Calculated properties

formula, symmetry, theory, result
ordered ZnSe₀.₅Te₀.₅, #160, GGA-PBE, elastic constant C33 93.34 GPa; elastic constant C44 21.27 GPa; Poisson's ratio (Hill average) 0.286; longitudinal speed of sound in a polycrystal 3.913 km/s; transverse speed of sound in a polycrystal 2.142 km/s; elastic Debye temperature 238.5 K
θ-TaN, #187, GGA-PBEsol, elastic constant C33 858.1 GPa; elastic constant C44 255.3 GPa
ordered In₀.₅Al₀.₅As, #156, PBEsol+D3(BJ), elastic constant C33 135.2 GPa; elastic constant C44 25.28 GPa; Poisson's ratio (Hill average) 0.299; Vickers hardness (empirical estimate) 4.740 GPa; longitudinal speed of sound in a polycrystal 4.764 km/s; transverse speed of sound in a polycrystal 2.552 km/s
NaLaAsI, P4/mmm, GGA-PBE, elastic constant C33 62.57 GPa; elastic constant C44 12.70 GPa; Poisson's ratio (Hill average) 0.259; longitudinal speed of sound in a polycrystal 3.769 km/s; transverse speed of sound in a polycrystal 2.151 km/s; elastic Debye temperature 225.0 K